First-principles data

| Formula | Symmetry | System | Functional | Remark | Result |
|---|---|---|---|---|---|
| Ta | Im-3m | Ge on Ta's site at the ⟨100⟩ edge dislocation, Burgers vector ⟨100⟩, line along ⟨011⟩, glide plane (011), one defect per 9.3 Å of line | RPBE on PBEsol geometries | the same calculation in r2SCAN missed its lab check | dislocation binding energy E<sub>b</sub> (E<sub>b</sub> > 0 means attraction) 1.77 eV |
| amorphous In-Zn oxide (In:Zn = 1:2) | - | O atom (of a hydroxyl; neighbours Zn at 1.89 Å (which has 4 O), Zn at 1.94 Å (4 O), Zn at 2.05 Å (4 O); H at 1.060 Å; 1.06 Å from the defect) at interstitial H (charge +1; as a hydroxyl; nearest metals Zn at 2.4 Å, Zn at 2.4 Å, Zn at 2.5 Å, Zn at 2.6 Å and In at 2.6 Å), 1 eV broadening, energy scale calibrated to ZnO's measured peak | r²SCAN with a full core hole | not checked against measurements; a learned potential made the glass | σ<sub>peak</sub> (O K-edge absorption, 1st of 3 peaks) 1.07 Mb; maximum cross-section σ<sub>max</sub> of O K-edge absorption peak 2 of 3 1.36 Mb; maximum cross-section of the 3rd of 3 peaks in the O K-edge absorption spectrum 0.50 Mb |
| uncovered (111) face of CoSi<sub>2</sub> with a terminal silicon–cobalt–silicon trilayer | - | P atom (bonded to 3 Si and Co of the surface) of reacted PCl3 (split into P (on Co and Si), 2 × Cl (on Si) and Cl (on Co and Si)), coverage 0.91 per nm² | r²SCAN on r²SCAN+rVV10 geometries | other products may be lower | ground-state Bader charge of P -1.06 e; Bader charge of P with the core hole (hole charge included) -1.17 e; adsorbate Bader electron gain in the core-hole state (overstates charge transfer) 1.10 |
| layered hexagonal (held flat) GaN with Mg on 16.7% of the cation sites and Si on 16.7% of the cation sites | - | clamped to the wurtzite phase's (0001) plane at 0% biaxial strain, one quasi-random Ga32Mg8Si8N48 cell | r²SCAN+rVV10 | not checked against measurements | relative energy with respect to the wurtzite film 526.5 meV per formula unit |
| CuScP<sub>2</sub>Se<sub>6</sub> monolayer, CuInP<sub>2</sub>S<sub>6</sub> structure type | - | in a form with no polar shift, on the polar form's lattice | r²SCAN | not checked against measurements | energy relative to the polar phase 115.72 meV per 10-atom cell |
| wurtzite GaN with In on 8.33% of the cation sites | - | (0001) film at -2% biaxial strain, one quasi-random Ga44In4N48 cell, lowest unconstrained path found for polarization reversal in 48 formula units | LDA | not checked against measurements | activation barrier for ferroelectric switching 130.6 meV per formula unit |
| polar orthorhombic Hf<sub>0.25</sub>Zr<sub>0.75</sub>O<sub>2</sub> with Si substituting for 6.25% of the cations | - | stress-free, one quasi-random Zr23Hf7Si2O64 cell | HSE06 | not checked against measurements; the polar phase is strongly distorted; a more distorted form of the stress-free polar phase is lower; uncertain, as one strain is very soft | VRH bulk modulus 166 GPa; polycrystalline shear modulus in the Hill approximation 73 GPa |
| acetic acid adsorbed on AlN(0001), with three F for every four top Al atoms | - | coverage 1.00 per nm², intact | r²SCAN+rVV10 | the slab has an unscreened polarization field; a bond of the surface opens | shortest bond from adsorbate O to surface Al 1.87 Å; shortest O-H···F hydrogen bond length, from adsorbate H to acceptor F 1.51 Å; largest-magnitude change in O-H bond length on adsorption (signed) 0.068 Å; largest change in carbon-carbon bond length on adsorption -0.030 Å; largest-magnitude change in C-O bond length on adsorption (signed) 0.026 Å |
| gaseous SOF | - | name: fluorooxosulfur | binary-encounter-Bethe (BEB) theory on G0W0 levels//ωB97X-D3(BJ) | not checked against measurements | energy of the electron-impact ionisation cross-section maximum 96 eV |
| aqueous acid–base equilibrium [B(C<sub>6</sub>H<sub>5</sub>O<sub>2</sub>)(OH)<sub>2</sub>] ⇌ H⁺ + [B(C<sub>6</sub>H<sub>4</sub>O<sub>2</sub>)(OH)<sub>2</sub>]⁻ | - | ligand, in any protonation state: catecholate | DLPNO-CCSD(T)/CBS//B3LYP-D4 plus ωB97M-V/SMD solvation with no outer waters and a literature proton hydration energy | the same calculation in ωB97M-V/SMD missed its lab check; the method's mean absolute error on like measurements is 4.4 log units | acidity constant pK_a at 25 °C 3.4 |
| reaction Hf(CH3)2Cp2(g) + SiH4(g) → HfSi(s) + 2 CpH(g) + 1/2 C2H4(g) + H2(g) + CH4(g) | - | - | rev-vdW-DF2 | this method missed its lab check, putting depositions too far uphill | electronic energy change of the reaction, ΔE 0.40 eV; reaction free energy ΔG(T = 200 °C, p<sub>i</sub> = 1 bar for each gas) -1.15 eV; reaction free energy ΔG(T = 300 °C, p<sub>i</sub> = 1 bar for each gas) -1.47 eV; reaction free energy ΔG(T = 400 °C, p<sub>i</sub> = 1 bar for each gas) -1.79 eV |
| MgZn<sub>7</sub>Se<sub>8</sub> | F-43m, no. 216 | interstitial Si (Si<sub>i</sub>), an ordered alloy | r²SCAN with HSE06 band edges | a lower state may be missing; the guest may have taken a host atom's site; an unsure finite-size correction | ZPL position for electron capture by a center of charge +4 1.39 eV; lattice relaxation energy for electron capture by the +4 charge state 0.64 eV; classical CC-diagram barrier to nonradiative electron trapping by a defect of charge +4 0.22 eV |